Calculated properties

## clean Si(111)-2×2 with adatoms, reaction SiH3Cl(g) → SiH2Cl* + H* (dissociative adsorption; SiH2Cl goes to the Si rest atom and H to the Si adatom) at an adatom and the nearest rest atom (bare Si and bare Si), periodic cell with a 1.54 nm² cross section
HSE06-D3(BJ)//r²SCAN+rVV10 results
remark: its k-points omit Γ, so the gap may be too wide
theoretical electronic gap of the thin slab model with its surface states prior to the reaction step: 1.11 eV
vacuum-aligned highest occupied eigenvalue of the initial slab: -5.26 eV
lowest unoccupied eigenvalue of the slab prior to the step (E_vac = 0): -4.16 eV
theoretical thin-slab E_g at the TS including surface states: 1.01 eV
theoretical gap between the highest occupied and lowest unoccupied levels of the thin slab bearing the adsorbed products (surface states included): 1.00 eV

## (101)-oriented α-cristobalite SiO₂ with 4.9 single surface silanol groups per square nanometer, etch step (*O)2SiF2 + HCOOH(g) → (*O)SiF2(OCHO) + *OH (HCOOH breaking the Si-O back bond; once the site has reacted with 1 HF), periodic slab with a lateral area of 1.63 nm²
r²SCAN+rVV10 results
theoretical thin-slab bandgap (before the etch step, surface states included): 6.62 eV
theoretical gap between the highest occupied and lowest unoccupied levels of the thin slab with adsorbed products, including surface states: 5.78 eV